Computed values

crystal	symmetry	system	method	most positive stable charge [e]	minimum stable charge q_min [e]
ordered In0.125Al0.875N	Cm	Ag_In defect, an ordered alloy	HSE06	1	-2